Computed values

Pb3SnS2Se2 (P4/mmm) by PBEsol → frequency of the lowest Γ-point optical mode (negative values denote imaginary frequencies) -72.41 cm⁻¹
intermetallic ScHfRuCo (F4̄3m, No. 216) by MACE-MPA-0 (machine-learned potential) → frequency of the lowest Γ-point optical mode (negative values denote imaginary frequencies) 143.9 cm⁻¹
Ti4GaSn (P-6m2) by PBEsol → frequency of the lowest Γ-point optical mode (negative values denote imaginary frequencies) 76.49 cm⁻¹
intermetallic V₂MoAu (P4/nmm, No. 129) by PBEsol → frequency of the lowest Γ-point optical mode (negative values denote imaginary frequencies) 61.38 cm⁻¹
Hg5SeTe4 (I-4) by PBEsol → frequency of the lowest Γ-point optical mode (negative values denote imaginary frequencies) 23.83 cm⁻¹
intermetallic TaAu₅ (P4/mmm, No. 123) by PBEsol → frequency of the lowest Γ-point optical mode (negative values denote imaginary frequencies) 41.34 cm⁻¹
Ta8Ag (I4/mmm) by PET-OMAD-S (machine-learned potential) → frequency of the lowest Γ-point optical mode (negative values denote imaginary frequencies) 63.77 cm⁻¹
CoPt5Cu4 (P4/mmm) by EAM (force field) → frequency of the lowest Γ-point optical mode (negative values denote imaginary frequencies) 39.49 cm⁻¹